HSE06 at r2SCAN's lattice predicts that a carbon-for-aluminum substitution paired with a hafnium-for-aluminum substitution in corundum (Al2O3) (C3-symmetric defect with net charge +2) has a mean distance from C to 3 O neighbours (for the defect's C) of 1.291 Å.

RPBE at r2SCAN's lattice predicts that C on Si's site next to S on O's site in α-quartz SiO2 in P3221 (charge +1, C1 symmetry) has a mean distance from C to 3 O neighbours (for the defect's C) of 1.303 Å.